Calculated properties

PbMgNiO$_4$ (Imma, no. 74) | r²SCAN+U | site-averaged Ni spin moment (incl. induced contributions) 2 μ_B
CaCoGe$_2$O$_6$ (C2/c, no. 15) | r²SCAN+U | site-averaged Co spin moment (incl. induced contributions) 3 μ_B